Calculated properties

Sm4EuNi3C (Cmcm) | r²SCAN | density of states at the Fermi level 0.58 per eV per atom
Mg2HfV (P4/nmm) | r²SCAN | density of states at the Fermi level 0.66 per eV per atom
SrIn3 (P63/mmc), no spin | r²SCAN | density of states at the Fermi level 0.573 per eV per atom
GdInO2 (C2/m) | r²SCAN | density of states at the Fermi level 0.07 per eV per atom
Hf4Zr3N (P6322) | r²SCAN | density of states at the Fermi level 0.65 per eV per atom
Cu5MoO4 (P-1) | r²SCAN | density of states at the Fermi level 0.173 per eV per atom
TiIn2Ge (P21/c) | r²SCAN | density of states at the Fermi level 0.45 per eV per atom
Al2TiS4 (Pmmn) | r2SCAN+rVV10 | density of states at the Fermi level 0.13 per eV per atom
LaAuS (P4/nmm) | r2SCAN+rVV10 | density of states at the Fermi level 0.30 per eV per atom
GaSn2Sb (P-421m) | r2SCAN+rVV10 | density of states at the Fermi level 0.01 per eV per atom
AuHfO3 (Pmmm) | r²SCAN | density of states at the Fermi level 0.188 per eV per atom